Simulation summary

4H-SiC (space group P63mc), Sb on Si's site, 4H polytype, hexagonal (h) Si site, charge +1, no free-carrier scattering, 1e20 defects/cm³ by PBEsol (partly with r²SCAN force constants) + T-matrix and Boltzmann transport (remark: the same calculation in r2SCAN missed its lab check on dopants that give free carriers; from a small supercell, whose images affect the defect strongly) => mean phonon-defect scattering rate from the mass change alone (2 THz) 1.2 ns⁻¹, mean phonon-defect scattering rate from the mass change alone (3 THz) 10 ns⁻¹, mean phonon-defect scattering rate from the mass change alone (4 THz) 86 ns⁻¹, mean phonon-defect scattering rate from the mass change alone (6 THz) 230 ns⁻¹, mean phonon-defect scattering rate from the mass change alone (8 THz) 69 ns⁻¹, mean phonon-defect scattering rate from the mass change alone (12 THz) 62 ns⁻¹
C (space group Fd3̄m, No. 227), F at a substitutional site, 1 × 10^20 defects per cm^3, each with charge -1 and 2 unpaired electrons, no phonon scattering by free carriers by r²SCAN + T-matrix and Boltzmann transport (remark: this method missed its lab check on dopants that give free carriers; leaves out scattering by the defect's spin or reorientation) => mean phonon-defect scattering rate from the mass change alone (4 THz) 0.015 ns⁻¹, mean phonon-defect scattering rate from the mass change alone (6 THz) 0.082 ns⁻¹, mean phonon-defect scattering rate from the mass change alone (8 THz) 0.30 ns⁻¹, mean phonon-defect scattering rate from the mass change alone (12 THz) 2.3 ns⁻¹, mean phonon-defect scattering rate from the mass change alone (16 THz) 16 ns⁻¹, mean phonon-defect scattering rate from the mass change alone (24 THz) 26 ns⁻¹
zinc blende AsGa, Ge-on-Ga substitution, charge state +1, free-carrier scattering neglected, defect concentration 1 × 10²⁰ cm⁻³ by r²SCAN + T-matrix and Boltzmann transport (remark: this method missed its lab check on dopants that give free carriers) => mean phonon-defect scattering rate from the mass change alone (0.5 THz) 1.9e-05 ns⁻¹, mean phonon-defect scattering rate from the mass change alone (1 THz) 0.00039 ns⁻¹, mean phonon-defect scattering rate from the mass change alone (1.5 THz) 0.0032 ns⁻¹, mean phonon-defect scattering rate from the mass change alone (2 THz) 0.027 ns⁻¹, mean phonon-defect scattering rate from the mass change alone (3 THz) 0.073 ns⁻¹, mean phonon-defect scattering rate from the mass change alone (4 THz) 0.012 ns⁻¹
beta-Ga₂O₃, Mg-on-Ga substitution, octahedral Ga site, -1 charge state, free-carrier scattering neglected, defect concentration 1×10²⁰ cm⁻³ by HSE06 (partly with r²SCAN force constants) + T-matrix and Boltzmann transport (remark: the same calculation in r2SCAN missed its lab check on dopants that give free carriers) => mean phonon-defect scattering rate from the mass change alone (1.5 THz) 0.16 ns⁻¹, mean phonon-defect scattering rate from the mass change alone (2 THz) 0.56 ns⁻¹, mean phonon-defect scattering rate from the mass change alone (3 THz) 2.4 ns⁻¹, mean phonon-defect scattering rate from the mass change alone (4 THz) 12 ns⁻¹, mean phonon-defect scattering rate from the mass change alone (6 THz) 46 ns⁻¹
ZnInGaO4 (space group R3m), Mg on In's site, ordered model, charge -1, no free-carrier scattering, 1e20 defects/cm³ by r²SCAN + T-matrix and Boltzmann transport (remark: this method missed its lab check on dopants that give free carriers; the real, disordered material conducts heat much less well) => mean phonon-defect scattering rate from the mass change alone (0.5 THz) 0.0093 ns⁻¹, mean phonon-defect scattering rate from the mass change alone (1 THz) 0.13 ns⁻¹, mean phonon-defect scattering rate from the mass change alone (1.5 THz) 0.67 ns⁻¹, mean phonon-defect scattering rate from the mass change alone (2 THz) 1.5 ns⁻¹, mean phonon-defect scattering rate from the mass change alone (3 THz) 12 ns⁻¹, mean phonon-defect scattering rate from the mass change alone (4 THz) 26 ns⁻¹